Simulation summary

The reaction TiCl4 → TiCl3* + Cl* at a full inhibitor layer of acetylacetone (enol) (bound by Hacac → C5H7O2* + ½ H2; 2.5 per nm²), less one molecule per cell, on bare Ru(0001) surface (1.57 nm² surface unit cell, gas-phase pressure of 10 Pa) was studied in transition-state theory on rev-vdW-DF2//r²SCAN+rVV10 (remark: not checked against measurements; from a constrained structure, not a true saddle; other bonds change too; with estimated vibrations), where its log10 of the back-reaction rate constant in s⁻¹ at 250 °C equals 12.3 and its lg of the reactive collision probability at the surface at 250 °C equals -0.4.
Within scalar-relativistic r²SCAN, the Sc + La system (two neutral atoms in free space) (lowest electronic state found, interaction energy divided by the bare nuclear Coulomb repulsion) (remark: not checked against measurements) is found to have a screening function at r = 0.7 Å of 0.0251, a screening function at r = 0.8 Å of 0.0181 and a screening function at r = 0.9 Å of 0.0134.
A S dopant on an O site (S_{O}) in YAG garnet (atoms exchanged with reservoirs of the pure elements) was studied in r²SCAN with HSE06 band edges (remark: not checked against measurements), where its formation energy (E_F = E_g/2) equals 5.32 eV and its q minimizing the formation energy E_f(q) at E_F = E_g/2 above the VBM equals 0.00 e.
Within r2SCAN, diffusion of interstitial F in copper dialuminide (CuAl₂) [I4/mcm] (remark: not checked against measurements) is found to have an E_m along [001] (no ZPE) of 0.28 eV and a migration energy E_m along [001] including zero-point energy of 0.25 eV.
HCN(ads) on CoSi(100) with Co/Si termination was studied in RPBE//rev-vdW-DF2 (remark: the same calculation in rev-vdW-DF2 missed its lab check on binding energies), where its harmonic free energy of adsorption at 10 Pa and 200 °C equals 0.54 eV, its harmonic free energy of adsorption at 10 Pa and 300 °C equals 0.79 eV and its harmonic free energy of adsorption at 10 Pa and 400 °C equals 1.03 eV.
Within LAK on r²SCAN geometries, a Ga atom (bonded to 4 O and 1 H; to 4 O without the defect; 2.10 Å from the defect) at an O vacancy holding one H (charge -1; as H on metal; the missing O was bonded to 2 In and 1 Ga; nearest metals Ga at 2.1 Å, Ga at 2.3 Å, In at 2.6 Å, In at 2.8 Å and In at 3.5 Å) in amorphous InGaZnO4 (remark: such values missed their lab check; a learned potential made the glass; it may ionize in a larger cell; metals trap two of the electrons, and in HSE06 such forms are almost never as stable as charge +1) is found to have a ⁷¹Ga quadrupole coupling constant (C_Q) of 35.1 MHz.
Within ωB97M-V//ωB97X-D3(BJ), the gas-phase dissociation SiMe2(OEt)2 → SiMe(OEt)2 + CH3 (remark: not checked against measurements) is found to have a BDE(0 K) of 4.15 eV.
Within scalar-relativistic r²SCAN, the Re + Bi system (two neutral atoms in free space) (energetically most favorable electronic state identified) is found to have a highest occupied molecular orbital (HOMO) energy at r = 1.6 Å of -4.62 eV, a highest occupied molecular orbital (HOMO) energy at r = 1.8 Å of -5.11 eV, a highest occupied molecular orbital (HOMO) energy at r = 2 Å of -4.41 eV, a highest occupied molecular orbital (HOMO) energy at r = 2.2 Å of -4.29 eV and a highest occupied molecular orbital (HOMO) energy at r = 2.4 Å of -4.21 eV.
An O atom (neighbours In at 2.13 Å (which has 5 O), In at 2.16 Å (5 O), Ga at 2.20 Å (5 O), In at 2.33 Å (5 O); 2.44 Å from the defect) at an O vacancy (charge +2; the missing O was bonded to 4 In; nearest metals In at 2.1 Å, In at 2.5 Å, In at 2.6 Å, In at 2.7 Å and Zn at 3.6 Å) in amorphous In-Ga-Zn oxide (In:Ga:Zn = 2:1:1) (1 eV broadening, energy scale calibrated to ZnO's measured peak) was studied in r²SCAN with half a core hole (remark: not checked against measurements; a learned potential made the glass), where its peak absorption cross section at the oxygen K edge (1st peak out of 3) equals 1.09 Mb, its maximum cross-section σ_max of O K-edge absorption peak 2 of 3 equals 0.67 Mb and its photoabsorption cross-section σ at the 3rd of 3 O K-edge peaks equals 0.88 Mb.
indium-doped o-HfO₂ (Pbcn), dopant content 6.25% of cation sites, compensating oxygen-vacancy content 1.56% of oxygen sites (cell and ions relaxed to zero stress, single Hf₃₀In₂O₆₃ SQS cell) was studied in r²SCAN+rVV10, where its average Bader charge per In atom equals 1.99 e, its average Bader charge per Hf atom equals 2.73 e and its average Bader charge per O atom equals -1.36 e.
Within self-consistent HSE06 on r²SCAN+rVV10 geometries, a wurtzite AlN(0001) capacitor with Ti-terminated TiB₂(0001) electrodes under short-circuit boundary conditions (8-cation-plane slab, TiB₂ in the AlB₂ structure epitaxially strained to the slab, atomically abrupt contacts, no domain walls) (remark: the same calculation in HSE06 missed its lab check; a hybrid is unreliable in the metal) is found to have an electron Schottky barrier height with polarization pointing away from the interface of 0.88 eV, an electron Schottky barrier height with polarization pointing toward the interface of 2.86 eV, a hole SBH at the interface on the tail side of the polarization vector of 4.84 eV and a hole Schottky barrier height with polarization pointing toward the interface of 2.86 eV.
Within HSE06-D3(BJ)//r²SCAN+rVV10, the reaction O-H* + SiMe3(NEt2) → O-SiMe3* + HNEt2 (first ligand exchange) on hydroxylated (101) surface of α-cristobalite SiO₂, 4.9 OH nm⁻², all single silanols (surface supercell of 1.63 nm²) (remark: not checked against measurements) is found to have an adsorption energy of the reactant before it reacts (negative values mean binding) of -1.03 eV, an E(separated products) − E(separated reactants) of -1.12 eV, a reaction energy from separated reactants to adsorbed products, before desorption of -1.55 eV and a desorption energy of the gas-phase product of 0.43 eV.
A C atom (bonded to 2 H, C and S) of intact adsorbed HexSH on pristine W(110) (areal coverage of 0.88 per square nanometer) was studied in RPBE ΔSCF on r²SCAN+rVV10 geometries (remark: its lab check passed, but had no case like this; at best metastable, as a reacted form is lower), where its C 1s binding energy (referenced to the Fermi level, calibrated to one measured line) equals 284.99 eV.
Within B2GP-PLYP-D3(BJ)//ωB97X-D3(BJ), the gas-phase ion-pair formation e⁻ + SiMe2(OSiMe3) → SiMe(OSiMe3)⁺ + CH3⁻ + e⁻ (remark: not checked against measurements) is found to have a thermochemical threshold E_th(0 K) of 9.79 eV.
Within BEEF-vdW on rescaled rev-vdW-DF2 geometries, C_Sc in Al₃Sc(111) (Al/Sc-terminated, site depth 0.2 Å) (C moves off-site on relaxation) (remark: the same calculation in rev-vdW-DF2 missed its lab check on pure metals; metastable, as a structure with a displaced host atom lies lower) is found to have a substitutional defect formation energy (μ_C from gaseous CH₄ minus 2 H₂, μ_Sc from bulk solid Sc) of 4.24 eV and a segregation energy E_seg with respect to the same type of site at a depth of 4.9 Å (negative if this site is favoured) of -0.52 eV.
Within ωB97X-D3(BJ), gaseous ZrCl2⁻ (doublet, anion of: zirconium dichloride) is found to have a harmonic normal-mode frequency no. 1 of 4 counted from the lowest of 41 1/cm, a harmonic normal-mode frequency no. 2 of 4 counted from the lowest of 42 1/cm, a harmonic normal-mode frequency no. 3 of 4 counted from the lowest of 303 1/cm and a harmonic normal-mode frequency no. 4 of 4 counted from the lowest of 353 1/cm.
the F_O defect in a-In-Ga-Zn-O with a cation ratio of In:Ga:Zn = 2:2:1 (average over sites) was studied in r2SCAN (remark: a learned potential made the glass; not checked against measurements; some sites trap no further electrons; some of its traps are shallow in r2SCAN, and may ionise in a larger cell), where its (1+/1-) defect level below the bottom of the conduction band equals -0.88 eV.
gaseous MoMe (name: methylmolybdenum) was studied in ωB97M-V without VV10//ωB97X-D3(BJ), where its μ_tot equals 2.02 D.
the gas-phase reaction Sc(tBu)3 → ScH(tBu)2 + Me2C=CH2 was studied in transition-state theory on r²SCAN-D4//PBE0-D3(BJ) (remark: not checked against measurements; the saddle lies below the separated products), where its lg(k∞/s⁻¹) at T = 200 °C equals 5.8, its lg(k∞/s⁻¹) at T = 300 °C equals 7.1 and its lg(k∞/s⁻¹) at T = 400 °C equals 8.1.
gaseous BCl3 was studied in PBE0-D3(BJ), where its B-L bond length (L bound through Cl) equals 1.737 Å, its intrinsic atomic orbital (IAO) charge of the central B atom equals 0.14 e and its net Bader charge on the B center equals 2.07 e.
Within r²SCAN+rVV10, one N2 molecule in glassy Si₂N₂O (at one cell's bottleneck, in a ring of 5 Si, 4 N and 1 O atoms, centred 1.87 Å from the nearest atom of the undisturbed glass, closest contact N to O 2.18 Å, at the transition state) (remark: a learned potential made the glass; for the intact gas, which may also react with the glass) is found to have a largest harmonic wavenumber of the guest species with the host immobilized of 2300 1/cm, a guest harm. vib. freq. (2nd highest, glass fixed) of 480 1/cm, a harmonic wavenumber ν̃ of the 3rd highest guest mode in a rigid glass matrix of 430 1/cm, a 4th highest harmonic frequency from the guest-only partial Hessian of 320 1/cm and a 5th highest harmonic frequency from the guest-only partial Hessian of 260 1/cm.
Within optB86b-vdW on r²SCAN geometries, a Cu dopant on a Ru site (Cu_{Ru}) in RuTi [Pm-3m] (remark: not checked against measurements) is found to have an E_sol(Cu), μ_Cu = E_bulk(Cu), μ_Ru = E_bulk(Ru) of 1.59 eV.
the gas-phase reaction Ir(C5Me5)(chd) + NH3 → Ir(NH2)(chd) + C5Me5H (chd: 1,3-cyclohexadiene) was studied in PBE0-D3(BJ), where its absolute wavenumber of the transition state's imaginary normal mode equals 1104 1/cm, its N-H distance of the breaking bond at the TS equals 1.380 Å, its Ir-C distance of the breaking bond at the TS equals 2.942 Å, its forming C-H bond length in the transition state equals 1.310 Å and its forming Ir-N bond length in the transition state equals 2.058 Å.
Within transition-state theory on rev-vdW-DF2//r²SCAN+rVV10, the reaction Cl* + H* → HCl(g) (recombinative desorption) at neighbouring atoms of two dimers in one row (Si-Cl and C-H) on otherwise uncovered silicon (001) surface with 2×1 periodicity (surface supercell of 2.36 nm²) (remark: r2SCAN+rVV10 missed its lab check on barriers; a higher saddle may lie on the way; a state with two lone dangling bonds may have a lower, spin-polarized form; other bonds change too; the products lie above the transition state; the surface rearranged as it relaxed) is found to have a log10 of the rate constant in s⁻¹ at 400 °C of -1.5, a log10 of the rate constant in s⁻¹ at 600 °C of 2.1, a log10 of the rate constant in s⁻¹ at 800 °C of 4.4 and a log10 of the rate constant in s⁻¹ at 1000 °C of 5.9.